| formula | space group | case | functional | remark | result |
|---|---|---|---|---|---|
| GaAl3P4 | P-43m | Zr on Al's site, an ordered alloy, with the pure elements as reservoirs | HSE06 hybrid DFT | a hybrid suits this metal reservoir poorly; not checked against measurements | defect formation energy at mid-gap 0.80 eV; stable charge state q at midgap EF 1 e; defect formation energy at the valence band maximum (q = +1) -0.36 eV; defect formation energy at the valence band maximum (q = 0) 1.24 eV |
| Ge4SeS3 | P-1 | interstitial Na, an ordered alloy, with the pure elements as reservoirs | rev-vdW-DF2 with HSE06 band edges | a lower state may be missing; not checked against measurements | defect formation energy at mid-gap 0.29 eV; stable charge state q at midgap EF 1 e |
| α-germanium(II) selenide | Pnma, No. 62 | gadolinium incorporated on the germanium sublattice, Δμi = 0 for all elements, relative to the elemental phases | HSE06 hybrid DFT | the guest's 4f shell is frozen; not checked against measurements | defect formation energy at mid-gap -3.77 eV; stable charge state q at midgap EF 1 e; defect formation energy at the valence band maximum (q = +1) -4.45 eV |
| ZrSiO4 | I41/amd | interstitial N, with the pure elements as reservoirs | r2SCAN with HSE06 band edges | a lower state may be missing; not checked against measurements | defect formation energy at mid-gap 5.11 eV; stable charge state q at midgap EF -1 e |
| fluorite calcium fluoride | - | Sr_{Ca}, Δμi = 0 for all elements, relative to the elemental phases | rev-vdW-DF2 with HSE06 band edges | not checked against measurements | defect formation energy at mid-gap 0.25 eV; stable charge state q at midgap EF 0.00 e |
| luzonite-type Ga0.75Al0.25As | - | Li_{i}, ordered compound, μi set to the pure elements | rev-vdW-DF2 with HSE06 band edges | a lower state may be missing; not checked against measurements | defect formation energy at mid-gap -0.34 eV; stable charge state q at midgap EF 1 e |
| ordered AlSb0.125As0.875 | No. 216 | Li_{i}, ordered compound, μi set to the pure elements | HSE06 hybrid DFT | a lower state may be missing; not checked against measurements | defect formation energy at mid-gap -0.52 eV; stable charge state q at midgap EF 1 e; defect formation energy at the valence band maximum (q = +1) -1.35 eV |
| Dy2O3 | Ia-3 | interstitial Au, with the pure elements as reservoirs | rev-vdW-DF2 with HSE06 band edges | a lower state may be missing; the guest's 4f shell is frozen; not checked against measurements | defect formation energy at mid-gap 4.07 eV; stable charge state q at midgap EF 1 e |
| BiSbTe3 | No. 10 | Zr_{Sb}, ordered compound, μi set to the pure elements | rev-vdW-DF2 with HSE06 band edges | an unsure finite-size correction; not checked against measurements | defect formation energy at mid-gap -1.76 eV; stable charge state q at midgap EF 1 e |
| ordered Mg0.125Zn0.875Se | No. 216 | Ba_{Mg}, ordered compound, μi set to the pure elements | rev-vdW-DF2 with HSE06 band edges | not converged with the cell's size; not checked against measurements | defect formation energy at mid-gap 0.73 eV; stable charge state q at midgap EF 0.00 e |
| ordered GeSe0.75S0.25 | No. 2 | Nb_{Ge}, chemically ordered alloy, 2i position bonded to 1 sulfur and 2 selenium atoms at 2.53 Å on average, referenced to the pure elemental phases | rev-vdW-DF2 with HSE06 band edges | not checked against measurements | defect formation energy at mid-gap 0.72 eV; stable charge state q at midgap EF 1 e |
| ordered Ga0.125Al0.875N | No. 8 | Pt_{i}, ordered compound, μi set to the pure elements | HSE06 hybrid DFT | a lower state may be missing; not converged with the cell's size; a hybrid suits this metal reservoir poorly; not checked against measurements | defect formation energy at mid-gap 7.34 eV; stable charge state q at midgap EF 0.00 e; defect formation energy at the valence band maximum (q = 0) 7.34 eV |
| ordered Mg0.5Zn0.5O | No. 26 | Ni_{Zn}, ordered compound, μi set to the pure elements | r2SCAN with HSE06 band edges | not checked against measurements | defect formation energy at mid-gap 1.65 eV; stable charge state q at midgap EF 0.00 e |
| α-gallium oxide | - | Rh_{Ga}, Δμi = 0 for all elements, relative to the elemental phases | HSE06 hybrid DFT | a hybrid suits this metal reservoir poorly; not checked against measurements | defect formation energy at mid-gap 2.70 eV; stable charge state q at midgap EF 0.00 e; defect formation energy at the valence band maximum (q = +3) 0.11 eV; defect formation energy at the valence band maximum (q = +2) 0.35 eV; defect formation energy at the valence band maximum (q = +1) 1.07 eV; defect formation energy at the valence band maximum (q = 0) 2.70 eV |
| ordered Ga0.75Al0.25P | No. 215 | Si_{i}, ordered compound, μi set to the pure elements | r2SCAN with HSE06 band edges | a lower state may be missing; the guest may have taken a host atom's site; not checked against measurements | defect formation energy at mid-gap 4.52 eV; stable charge state q at midgap EF 0.00 e |
| ordered Mg0.5Zn0.5Se | No. 115 | Cd_{Mg}, ordered compound, μi set to the pure elements | HSE06 hybrid DFT | not checked against measurements | defect formation energy at mid-gap 1.34 eV; stable charge state q at midgap EF 0.00 e; defect formation energy at the valence band maximum (q = 0) 1.34 eV |